Simulation summary

tetragonal CuRuMg2 (#123), under biaxial strain of +3% in the (110) plane, other dimensions fixed; SCAN; density of states within about 0.2 eV of the Fermi level 0.473 states/eV per atom; mean Fermi velocity 4.439 10⁵ m/s
rhombohedral AgCaCl6 (#166); DFT (PBEsol); density of states within about 0.2 eV of the Fermi level 0.251 states/eV per atom
MnPdP (P-62m); DFT (PBEsol) (remark: not the ground state); density of states within about 0.2 eV of the Fermi level 0.711 states/eV per atom; spin polarisation near the Fermi level -18.18 %; shear modulus (Hill average) 39.97 GPa; Young's modulus (Hill average) 107.8 GPa; elastic constant C11 181.0 GPa; elastic constant C12 136.1 GPa
ZnHg4Se2Te3 (C2/m); r2SCAN meta-GGA; density of states within about 0.2 eV of the Fermi level 0.446 states/eV per atom
hexagonal AlCrZr4N2 (#187); AM05 (remark: doubtful); density of states within about 0.2 eV of the Fermi level 1.241 states/eV per atom
ZnGaSnBi3 (Imm2); optB86b-vdW; density of states within about 0.2 eV of the Fermi level 0.156 states/eV per atom
hexagonal BiAuCa (#186), under biaxial strain of +3% in the (0001) plane, other dimensions fixed; r2SCAN meta-GGA; density of states within about 0.2 eV of the Fermi level 0.118 states/eV per atom; energy relative to the unstrained cell 21.23 meV/atom; mean in-plane stress, positive in tension 3.961 GPa
monoclinic Pt2Fe5 (#12), same cell size and shape as Fe5Co2; TM; density of states within about 0.2 eV of the Fermi level 0.986 states/eV per atom; spin polarisation near the Fermi level 6.85 %; largest spin moment on one atom 2.454 μB
Au2MgZn (P4/mmm); GAM; density of states within about 0.2 eV of the Fermi level 0.264 states/eV per atom; mean Fermi velocity 12.37 10⁵ m/s
monoclinic NiPdPtFe (#10); r2SCAN meta-GGA; density of states within about 0.2 eV of the Fermi level 0.701 states/eV per atom; mean Fermi velocity 4.036 10⁵ m/s; spin polarisation near the Fermi level -58.39 %; largest spin moment on one atom 3.297 μB
tetragonal Pt2YGe2 (#129), 6 GPa; HSE06 hybrid DFT; density of states within about 0.2 eV of the Fermi level 0.364 states/eV per atom
trigonal In2CuAu2Ag (#156); r2SCAN meta-GGA; density of states within about 0.2 eV of the Fermi level 0.247 states/eV per atom
orthorhombic TaMg3O4 (#65); r2SCAN meta-GGA; density of states within about 0.2 eV of the Fermi level 0.314 states/eV per atom
cubic Ir3Ge (#221); rVV10; density of states within about 0.2 eV of the Fermi level 1.138 states/eV per atom; mean Fermi velocity 2.545 10⁵ m/s; shear modulus (Hill average) 103.8 GPa; Young's modulus (Hill average) 273.3 GPa; elastic constant C11 340.4 GPa; elastic constant C12 203.0 GPa
rhombohedral Sn4AuNi2 (#166), under biaxial strain of +3.6% in the (11-20) plane, other dimensions fixed; r2SCAN meta-GGA; density of states within about 0.2 eV of the Fermi level 0.402 states/eV per atom; energy relative to the unstrained cell 32.85 meV/atom; mean in-plane stress, positive in tension 6.702 GPa
tetragonal Ga2NiMgCa (#123); DFT (PBEsol); density of states within about 0.2 eV of the Fermi level 0.505 states/eV per atom
monoclinic Pd2La3Ge4 (#12), -0.5% uniaxial strain parallel to [010]; DFT (PBEsol); density of states within about 0.2 eV of the Fermi level 0.545 states/eV per atom; energy relative to the unstrained cell 0.197 meV/atom; uniaxial stress, positive in tension -0.483 GPa
orthorhombic LaAuSbBi (#25), -3% [001] uniaxial strain, lateral dimensions fixed; r2SCAN meta-GGA; density of states within about 0.2 eV of the Fermi level 0.338 states/eV per atom; energy relative to the unstrained cell 6.274 meV/atom; uniaxial stress, positive in tension -2.512 GPa
tetragonal SnCdSTe (#119); DFT (PBEsol); density of states within about 0.2 eV of the Fermi level 0.215 states/eV per atom
hexagonal Cu6PtCo (#187), same cell size and shape as CoPtNi6; r2SCAN meta-GGA; density of states within about 0.2 eV of the Fermi level 0.514 states/eV per atom; spin polarisation near the Fermi level -38.77 %; shear modulus (Hill average) 65.32 GPa; Young's modulus (Hill average) 179.8 GPa; elastic constant C11 345.8 GPa; elastic constant C12 234.4 GPa
MgTa4InC2 (P-6m2), on the lattice of MgZr4InC2; DFT (PBEsol); density of states within about 0.2 eV of the Fermi level 0.508 states/eV per atom
PdAg2Se (Cmcm); MN15-L; density of states within about 0.2 eV of the Fermi level 0.116 states/eV per atom
HfSnMnN (Cmcm); r²SCAN+rVV10; density of states within about 0.2 eV of the Fermi level 0.772 states/eV per atom
monoclinic W4CrSc (#8), 3 GPa; DFT-LDA; density of states within about 0.2 eV of the Fermi level 0.717 states/eV per atom